With DFT (PBEsol), we obtain for FePt5Zn4 in P4/mmm a Hill shear modulus of 77.82 GPa, a Young's modulus (Voigt–Reuss–Hill average) of 207.6 GPa, an elastic tensor component C11 of 345.2 GPa, an elastic tensor component C12 of 111.8 GPa, an elastic tensor component C13 of 176.7 GPa and an elastic tensor component C33 of 253.4 GPa.
With SevenNet-l3i5 (machine-learned potential), we obtain for PtAl in #166 a Hill shear modulus of 23.14 GPa, a Young's modulus (Voigt–Reuss–Hill average) of 66.37 GPa, an elastic tensor component C11 of 170.3 GPa, an elastic tensor component C12 of 152.5 GPa, an elastic tensor component C13 of 141.4 GPa and an elastic tensor component C33 of 362.9 GPa.
Calculations on Cs3SF in Pm-3m with DFT-LDA yield a Hill shear modulus of 13.14 GPa, a Young's modulus (Voigt–Reuss–Hill average) of 34.65 GPa, an elastic tensor component C11 of 66.13 GPa, an elastic tensor component C12 of 14.73 GPa and an elastic tensor component C44 of 8.09 GPa.
With GFN1-xTB (tight binding), we obtain for MoRh8 in #139 a Hill shear modulus of 82.10 GPa, a Young's modulus (Voigt–Reuss–Hill average) of 212.8 GPa, an elastic tensor component C11 of 292.0 GPa, an elastic tensor component C12 of 94.92 GPa, an elastic tensor component C13 of 133.8 GPa and an elastic tensor component C33 of 254.7 GPa.